First-principles data

MACE-MPA-0 (machine-learned potential) run on Ca3Sc2HfAs6 in C2/m, (010) face, 5.9 Å film finished: surface energy per unit area = 0.89 J/m²